Computed values

At the r2SCAN+rVV10 level, tellurium on the iodine site (next to 2 In, 3 Rb and 1 Tl) in InTlRb2I4 in P2/m (sublattice concentration 1/16) shows a total spin moment per cell of 1 μB and a maximum local spin moment of 0.264 μB.
At the PBEsol level, SnCuAu in P4/nmm (remark: doubtful) shows an electronic DOS in a window of about ±0.4 eV centered on the Fermi energy of 0.329 states/eV per atom.